First-principles data

NMe3 adsorbed on bare Co(0001), non-dissociative adsorption, θ = 1.19 nm⁻² by rev-vdW-DF2 -> shortest bond from adsorbate N to surface Co 2.21 Å